Simulation summary

| formula | space group | theory | E(VB) − E(VB−1) [eV] |
|---|---|---|---|
| KTbCr2O8 | P2_12_12_1 | r²SCAN | 0.00 |
| Sr3W5N12 | Ia-3d | r²SCAN | 0.00 |
| Ba2As2O7 | P-1 | r²SCAN | 0.03 |
| Ca3(BO3)As | P6_3/mmc | r²SCAN | 0.00 |
| KSrBeCl5 | C2/c | r2SCAN+rVV10 | 0.00 |
| KBaOF | R3m | r²SCAN | 0.13 |
| Sr2CeS4 | Pbam | r2SCAN+rVV10 | 0.00 |
| Rb4HgAs2 | R-3m | r2SCAN+rVV10 | 0.14 |